Computed values

DFT-r2SCAN run on tetragonal perovskite cesium lead iodide dibromide (P4/mbm) finished: formation energy = -1.39 eV/atom
DFT-r2SCAN run on MoZr5Ba24O36 (P-3) finished: volume = 18.3 Å³/atom
r²SCAN+rVV10 run on V2Ba8ON8 (P-1), no spin finished: bulk modulus = 52 GPa
the study of a defect (r²SCAN+rVV10, against HSE06's band edges) run on ordered Ga0.25Al0.75Sb (P-43m), point defect Ag_Al finished: defect's formation energy in mid-gap, under the growth that favours it = 1.47 eV
DFT-r2SCAN run on Zn15Au2Y2 (R-3m) finished: density = 8.56 g/cm³, energy above competing phases = 3 meV/atom, cohesive energy = 2.27 eV/atom, states at Fermi level = 0.31 per eV per atom
DFT-r2SCAN run on GaB15As8P8 (C2), (20-1) surface (remark: may be polar) finished: surface energy = 1.78 J/m2
DFT-r2SCAN run on Ni2Ga3 (P-3m1) finished: density = 7.98 g/cm³, energy above competing phases = -36 meV/atom, cohesive energy = 3.98 eV/atom, states at Fermi level = 0.26 per eV per atom
DFT-r2SCAN run on CaRu2GeN (Cmcm) finished: shear modulus = 62 GPa, Young's modulus = 165 GPa
r²SCAN+D4 run on Th4C3 (R-3m) finished: barrier to sliding = 5.94 meV/Å², barrier to sliding, at the harder gap if there are two = 5.94 meV/Å²
DFT-r2SCAN run on TaSc4N5 (I4/m), point defect V_N^0 finished: change of the net moment by a vacancy = 0.00 μB
r²SCAN+rVV10 run on Zr4Zn2N (Fd-3m), (311) surface finished: surface energy = 2.21 J/m2
DFT-r2SCAN run on BiTi3 (Cmcm) finished: formation energy = -0.15 eV/atom
the study of a defect (r²SCAN, along one configuration coordinate) run on Ca3Si2O7 (P21/c), Ga on Si's site finished: width of the defect's emission band at half its height, at 300 K = 0.72 eV, defect's Huang-Rhys factor = 24.1
TASK run on GaBa2N (Cmcm) finished: computed band gap = 0.00 eV
the study of a defect (r²SCAN, against HSE06's band edges) run on zinc-blende cadmium monosulfide, point defect Li_i finished: defect's formation energy in mid-gap, under the growth that favours it = -0.34 eV, interstitial's formation energy in mid-gap, from its element = -1.79 eV
HSE06 with spin-orbit coupling where it matters, averaged at 300 K, over all directions run on zinc telluride (ZnTe) finished: mean hole mass in HSE06 = 0.45 mₑ [experimental value: hole mass = 0.6 m_e (zinc blende, single value)]